Crystal & System & Theory & Remark & Mean length of the stretching bonds [Å] \\
\hline
amorphous SiO$_2$ surface model (OH coverage = 4.1 nm⁻²) & band of the Si-O stretch of OH bonded to Si (mixed with the motion of the slab's own bonds; the 3rd highest in wavenumber of 3 such; one mode per cell) at the reacting site after the step O-H* + HfCl4 → O-HfCl3* + HCl, simulation cell of 1.5 nm² & rev-vdW-DF2 & one small patch, and a learned potential made the glass; the product may have lower forms & 1.636 \\